Calculated properties

[r2SCAN+rVV10] trigonal Rb2CuRhCl6 (P-3m1) (remark: without LO-TO splitting): top zone-centre optical mode = 307 cm-1
[r2SCAN+rVV10] orthorhombic LuTeI (Pmmn) (remark: without LO-TO splitting): top zone-centre optical mode = 153 cm-1
[r2SCAN] orthorhombic InF3 (Imma) (remark: without LO-TO splitting): top zone-centre optical mode = 618 cm-1
[r2SCAN] trigonal K2NaLi(SO4)2 (P3) (remark: without LO-TO splitting): top zone-centre optical mode = 1214 cm-1